Simulation summary

According to DFT (LDA), CuNi4Y (F-43m, #216) has a mean atomic volume of 12.5 Å³ per atom.

According to DFT-r2SCAN, CoPrSi (P4/nmm, #129) (remark: doubtful) has a mean atomic volume of 19.4 Å³ per atom.

At the DFT-HSE06 level, BAl3PSb3 (R3m) shows a mean atomic volume of 24.9 Å³ per atom.

At the AM05 level, Zn2HgMgS4 (P3m1, #156) shows a mean atomic volume of 21.7 Å³ per atom.

At the DFT (LDA) level, BSi2As (I-42d) shows a mean atomic volume of 15.8 Å³ per atom.

At the EAM (force field) level, NiMoFe2Ta2 (C2/m, #12) shows a mean atomic volume of 14.0 Å³ per atom.

According to r2SCAN+D4, MgZnO2 (Pmmn) (at 12 GPa) has a mean atomic volume of 8.9 Å³ per atom.

At the DFT-HSE06 level, PdCa2O4 (Cmmm, #65) shows a mean atomic volume of 14.3 Å³ per atom.